Simulation summary

orthorhombic GaF3 [Cmcm, No. 63], neutral missing F atom (VF) (site 2 of 4), 24 atoms/cell
functional: GW (G0W0 from r2SCAN)
calculated largest spacing between adjacent energy levels near the Fermi level: 4.900 eV
calculated energy gap between occupied and unoccupied states: 2.554 eV
experimental value: undoped GaF3 (R-3c): band gap 9.8 eV

Ag3PO4 [R3c], neutral Ag vacancy, 32-atom cell
functional: HSE06
calculated largest spacing between adjacent energy levels near the Fermi level: 2.216 eV
calculated energy gap between occupied and unoccupied states: 0.000 eV

Ag8Zn2Ga, (001) film, about 12 Å thick (on the ordered crystal's own axes)
functional: OFR2
work function φ: 4.12 eV

monoclinic Bi2Sn2Au3(110) [C2/m, No. 12], 12.1 Å slab
functional: r2SCAN+SOC
remark: doubtful: it includes the strain energy of another functional's geometry
surface formation energy: 0.59 J/m^2

monoclinic CrCa2SbO6 [P2_1/c, No. 14]
functional: PBEsol
remark: doubtful
electron effective mass: 2.19 m0

orthorhombic LaTe2S [Cmcm, No. 63]
functional: optB88-vdW
enthalpy of formation: -1.41 eV atom⁻¹

orthorhombic La3BaTeS3 [Imma, No. 74]
functional: SevenNet-l3i5 (machine-learned potential)
volume per atom: 29.4 Å³ per atom

hexagonal TlY2CsSe4(11-20) [P-6m2, No. 187], 4.1 Å slab
functional: PBEsol
surface formation energy: 0.42 J/m^2

monoclinic Sn2Au2Sr(100) [P2_1/m, No. 11], 9.5 Å slab
functional: MS1
remark: doubtful: it includes the strain energy of another functional's geometry
surface formation energy: 0.70 J/m^2

orthorhombic PbO [Pnma, No. 62]
functional: r2SCAN+rVV10
directional harmonic mean hole mass ⟨1/mh*⟩⁻¹: 1.893 m0

monoclinic Bi2SO6 [C2/c, No. 15], substitutional H impurity at the O site (HO) (site 1 of 3), 2.78% H substitution
functional: MGGAC
net spin magnetization integrated over the cell: 1.011 μB
max. atomic spin moment ms: 0.446 μB

orthorhombic RhMoTi3(001) [Cmcm, No. 63], 4.4 Å slab
functional: PBEsol
surface formation energy: 2.28 J/m^2

tetragonal Cu2AuPt9 [P4/mmm, No. 123], neutral missing Au atom (VAu), pure-element reservoirs, 48-atom supercell
functional: SOGGA
remark: doubtful: it includes the strain energy of another functional's geometry
defect formation enthalpy ΔHf: 1.48 eV

B4PAs2Sb [Cm], neutral B vacancy (next to 1 As, 2 P and 1 Sb), 48-atom cell
functional: GFN1-xTB (tight binding)
calculated largest spacing between adjacent energy levels near the Fermi level: 0.808 eV
calculated energy gap between occupied and unoccupied states: 0.000 eV

A15 IrTi3, substitutional Al impurity at the Ti site (AlTi), 1 out of 24
functional: PBEsol
ΔE_sub: -0.37 eV

Mg4Sc5Au [P4/mmm]
functional: r²SCAN
density of states N(E) averaged over approximately EF ± 0.4 eV: 0.912 states/eV per atom